ordered Ti$_{0.75}$Zr$_{0.25}$O$_2$ [Pm], using the Ti$_3$GeO$_8$ cell parameters / HSE06 / computed smallest direct gap: 5.018 eV
HfZrSiO$_6$ [P2], under uniaxial strain of +1.5% in the [010] direction / LDA / computed smallest direct gap: 4.743 eV
Li2PtF6 [P42/mnm], +3% biaxial strain in the (001) plane, other dimensions held / HSE06@PBE / computed smallest direct gap: 4.674 eV
double perovskite Pb$_2$ScSbO$_6$ / HSEsol / computed smallest direct gap: 3.790 eV